- hexagonal Ru (P63/mmc), molybdenum as a solute on the (0001) face, unreconstructed vicinal (01-19), close-packed A step (square microfacet), alternating A/B steps, avg. terrace width 10.5 Å, substitution site: top-layer Ru at mid-terrace, 1 Mo/8.1 Å of step: PBEsol perpendicular distance d_⊥ above the bulk-terminated terrace -0.04 Å, minimum Mo-Ru distance 2.56 Å
- cubic Ni (Fm-3m), cadmium as a solute on the (111) face, non-reconstructed (557) slab, (100)-type close-packed steps, terraces 12.0 Å across, Cd_ad in a terrace hcp site, line density 1/(7.3 Å) parallel to the step: PBEsol perpendicular distance d_⊥ above the bulk-terminated terrace 2.12 Å, minimum Cd-Ni distance 2.58 Å
- cubic Pt (Fm-3m), atomic hydrogen adsorbed on the (111) surface, H* in the middle of the terrace (CN = 2 to terrace Pt), one adsorbate per 8.3 Å step length, non-reconstructed (332) vicinal slab, 12.8 Å terraces, close-packed B-step with a triangular microfacet: PBEsol perpendicular distance d_⊥ above the bulk-terminated terrace 1.13 Å, minimum H-Pt distance 1.76 Å
- cubic Cu (Fm-3m), atomic fluorine adsorbed on the (111) surface, surface: vicinal (332) (unreconstructed), step: B (close-packed, triangular microfacet), terrace width: 11.7 Å, coverage: 1 F/7.6 Å of step, site: mid-terrace fcc hollow, coordination: 3 Cu_terrace: PBEsol perpendicular distance d_⊥ above the bulk-terminated terrace 1.38 Å, minimum F-Cu distance 2.06 Å